With DFT (PBEsol), we obtain for defect-free fcc Cu (pulled normal to (55-1) at 0 K with the lateral lattice held and no shear, in its smallest cell, which allows no slip, tension positive) a normal stress at 33.75% elongation of 23.0 GPa, a normal stress at 34.5% elongation of 22.9 GPa, a normal stress at 36% elongation of 22.9 GPa, a normal stress at 39% elongation of 22.8 GPa and a normal stress at 42% elongation of 22.5 GPa.